DFT results

Formula; Symmetry; Case; Functional; Remark; Result
Cd2 Mg1 S1 Se2; Cmc2₁; Cd vacancy (VCd); r2SCAN+rVV10 with HSE06 band edges; -; emission width at 300 K (electron capture at charge -1) 0.38 eV
K2NiF4-type Ba₂ZrO₄; -; interstitial Zr (Zrᵢ); r2SCAN with HSE06 band edges; further charges may be stable; "transition level above valence band (+4/+3) 3.92 eV; transition level below conduction band (+4/+3) 0.68 eV"
cubic germanium monotelluride; -; neutral Te vacancy (VTe), Te-rich; r2SCAN+rVV10; Another defect let the crystal relax to a form that is 11 meV per atom lower, so the crystal is unstable at 0 K, and these numbers are for the undistorted form; defect formation energy 2.55 eV
Sr2SmSbO6; P21/c; Li on Sr's site; r2SCAN with HSE06 band edges; -; emission width at 300 K (electron capture at charge 0) 0.70 eV
cesium cobalt oxide (Cs₂CoO₃); Cmce; (001) surface, CsO termination above CsO and Co, from the bulk band edges; HSE06; -; electron affinity 1.92 eV
gold tantalum telluride (Au₃TaTe₄); P-43m; (100) surface, a half-occupied layer of Au termination above 2 Te, from the bulk band edges; r2SCAN+rVV10; -; ionization energy 4.52 eV
strontium zirconium titanium oxide (Sr₄ZrTi₃O₁₂); P4/mmm; (001) surface, SrO termination above TiO₂, SrO, TiO₂, SrO and TiO₂, from the bulk band edges; HSE06; -; electron affinity 1.16 eV
alpha-potassium hydrogen difluoride; I4/mcm; Ca substituting for K (CaK); r2SCAN with HSE06 band edges; further charges may be stable; emission width at 300 K (hole capture at charge 0) 1.04 eV
germanium-I; -; W interstitial (Wᵢ), in the growth that favours it most; r2SCAN with HSE06 band edges; -; "formation energy with Fermi level at valence band top (charge +3) 5.26 eV; formation energy with Fermi level at valence band top (charge +2) 4.84 eV; formation energy with Fermi level at valence band top (charge +1) 4.83 eV; formation energy with Fermi level at valence band top (charge 0) 5.19 eV; formation energy with Fermi level at valence band top (charge -1) 6.29 eV; formation energy with Fermi level at valence band top (charge -2) 7.05 eV"
HfO₂ (hafnia); Pca2₁; defect pair of F substituting for O and Zr substituting for Hf (FO–ZrHf); HSE06; -; "net spin moment (charge +1) 0 μB; net spin moment (charge 0) 1 μB"
CsNO₂ (cesium nitrite); P3₁21; F substituting for O (FO), in equilibrium with the phases into which the crystal would decompose; r2SCAN with HSE06 band edges; further charges may be stable; formation energy with Fermi level in mid gap 2.68 eV
ordered Sc₀.₁₂₅Ga₀.₈₇₅N; Cm; Ga-on-N antisite (GaN), site 2a at 0.69 0 0.0; r2SCAN with HSE06 band edges; further charges may be stable; emission width at 300 K (electron capture at charge +4) 0.49 eV
O10 P2 Sn5(001) surface; P-1; O termination above O and P, from the bulk band edges; r²SCAN; -; ionization energy 5.80 eV
α-Si3N4; P31c; interstitial As; r2SCAN with HSE06 band edges; further charges may be stable; "transition level above valence band (0/-1) 3.53 eV; transition level below conduction band (0/-1) 2.60 eV; transition level above valence band (-1/-2) 4.95 eV; transition level below conduction band (-1/-2) 1.18 eV; transition level above valence band (-2/-3) 5.23 eV; transition level below conduction band (-2/-3) 0.90 eV"
lanthanum ruthenium silicide (LaRuSi₃); I4mm; (101) surface, Si termination above Si and Ru; r²SCAN; -; work function 4.99 eV
cerium hafnium oxide (CeHf₃O₈); P-1; -; r²SCAN; -; "nearest neighbours (Hf–O) 2.01 Å; nearest neighbours (Ce–O) 2.14 Å"